Calculated properties

crystal; symmetry; case; theory; remark; distance from the Co atom to its nearest neighbour, Te (charge 0) [Å]; displacement of the Co atom from the lattice site (charge 0) [Å]; distance from the Co atom to its nearest neighbour, Te (charge -1) [Å]; displacement of the Co atom from the lattice site (charge -1) [Å]
BiSbTe3; P2/m; Sb-site Co, an ordered alloy; r2SCAN+rVV10; this charge state isn't settled; 2.63; 0.29; 2.72; 0.08